DFT results

crystal, space group, method, remark, result
Nb4InAlC2, P-6m2, DFT-r2SCAN, -, mean Bader basin volume (Nb) 14.5 Å³; mean Bader basin volume (In) 22.5 Å³; mean Bader basin volume (Al) 18.5 Å³; mean Bader basin volume (C) 11.2 Å³
InLiO₈Se₂, C2/m, DFT-r2SCAN, -, distance to the next valence band 0.25 eV
MgSnY, Pnma, DFT-r2SCAN, -, mean Bader charge (Y) 1.47 e; mean Bader charge (Mg) 1.41 e; mean Bader charge (Sn) -2.88 e
Bi₂PdRhSr, P2₁/m, r2SCAN+rVV10, -, interband ε2 (0.5 eV) 50; interband ε2 (0.75 eV) 30; interband ε2 (1 eV) 31; interband ε2 (1.25 eV) 25; interband ε2 (1.5 eV) 17; interband ε2 (2 eV) 11
NaAgRuCl6, P-31c, DFT-r2SCAN, -, energy above hull 19 meV/atom; cohesive energy 3.01 eV/atom; density 3.51 g/cm³
CaS₂Sr, P6₃/mmc, r2SCAN+rVV10, -, volume 24.9 Å³ per atom
AlCaIr₂Si, P4/nmm, DFT-r2SCAN, "metallic, and in good metals electrons carry most of the heat", bulk over shear modulus 2.45; longitudinal sound speed 5.08 km/s; transverse sound speed 2.61 km/s; mean sound speed 2.93 km/s; Debye temperature 338 K; minimum lattice thermal conductivity 0.86 W/(m K)
Ba2Pd6CuP, R-3m, DFT-r2SCAN, -, plasma frequency 1.49 eV; rms Fermi velocity 3.40 ×10⁵ m/s; resistivity times mean free path 83.3 ×10⁻¹⁶ Ω m²; lowest plasma frequency 1.13 eV; highest plasma frequency 1.64 eV; resistivity times mean free path along best axis 72.5 ×10⁻¹⁶ Ω m²